At the MACE-MPA-0 (machine-learned potential) level, Mg3ZnO4 in R-3m (+1% uniaxial strain along [11-20]) shows an E(ε) − E(0) of 0.741 meV per atom and a uniaxial stress (tension positive) of 2.405 GPa. According to PET-OMAD-S (machine-learned potential), ordered Mg0.5Zn0.5O in R-3m, no. 166 (-3% uniaxial strain along [0001], other dimensions held) has an E(ε) − E(0) of 8.940 meV per atom and a uniaxial stress (tension positive) of -10.04 GPa. According to revPBE, NiCo2RuSi8 in C2/m, no. 12 (+0.5% biaxial strain in the (010) plane) has an E(ε) − E(0) of 0.541 meV per atom and an average in-plane stress (tensile positive) of 1.051 GPa. According to DFT (PBEsol), Ti2Sc2O7 in C2/m, no. 12 (+0.75% biaxial strain in the (010) plane) has an E(ε) − E(0) of 0.881 meV per atom and an average in-plane stress (tensile positive) of 1.603 GPa. At the PET-OMat-S (machine-learned potential) level, famatinite-type Cu3AsSe4 (-1.5% uniaxial strain along [001]) shows an E(ε) − E(0) of 0.608 meV per atom and a uniaxial stress (tension positive) of -0.578 GPa. According to PET-MAD-S 1.6 (machine-learned potential), Al5As4Sb in I-4m2 (-0.5% biaxial strain in the (001) plane) has an E(ε) − E(0) of 0.369 meV per atom and an average in-plane stress (tensile positive) of -0.491 GPa. At the DFT (PBE) level, ScGaP2O8 in P-4 (-2% biaxial strain in the (001) plane) (remark: doubtful: it includes the strain energy of another functional's geometry) shows an E(ε) − E(0) of 2.918 meV per atom. According to DFT (PBEsol), ordered MgSn0.5Ge0.5O3 in Cm, no. 8 (+0.8% biaxial strain in the (100) plane) has an E(ε) − E(0) of 0.802 meV per atom and an average in-plane stress (tensile positive) of 1.551 GPa. According to DFT (PBE), H4NF in P6_3mc, no. 186 (+4.5% shear strain between [1-100] and [0001]) has an E(ε) − E(0) of 0.341 meV per atom and a shearing stress (τ) of 0.228 GPa. According to MACE-MPA-0 (machine-learned potential), AlGa4InP6 in R3, no. 146 (+2% biaxial strain in the (0001) plane, other dimensions held) has an E(ε) − E(0) of 10.00 meV per atom and an average in-plane stress (tensile positive) of 3.504 GPa. According to revPBE+D3(BJ), ordered InP0.25As0.5Sb0.25 in Cm, no. 8 (-0.75% biaxial strain in the (001) plane) has an E(ε) − E(0) of 0.755 meV per atom and an average in-plane stress (tensile positive) of -0.636 GPa. According to DFT (r2SCAN), ScCu2InO4 in C2/m (+1.5% uniaxial strain along [001]) has an E(ε) − E(0) of 1.233 meV per atom and a uniaxial stress (tension positive) of 2.186 GPa. At the SevenNet-0 (machine-learned potential) level, TiBaO2S in Pm, no. 6 (-0.8% uniaxial strain along [010]) shows an E(ε) − E(0) of 0.312 meV per atom and a uniaxial stress (tension positive) of -0.709 GPa. At the PET-OMat-S (machine-learned potential) level, TiSiO4 in Cmmm (+1% biaxial strain in the (001) plane, other dimensions held) shows an E(ε) − E(0) of 2.818 meV per atom and an average in-plane stress (tensile positive) of 4.721 GPa. According to vdW-DF-cx, rhombohedral TiBaO3 (-0.5% uniaxial strain along [0001]) has an E(ε) − E(0) of 0.237 meV per atom and a uniaxial stress (tension positive) of -1.268 GPa. At the PET-OMat-S+D3(BJ) (machine-learned potential) level, InSbNi2O6 in R3, no. 146 (-3% biaxial strain in the (0001) plane, other dimensions held) shows an E(ε) − E(0) of 28.57 meV per atom and an average in-plane stress (tensile positive) of -14.42 GPa.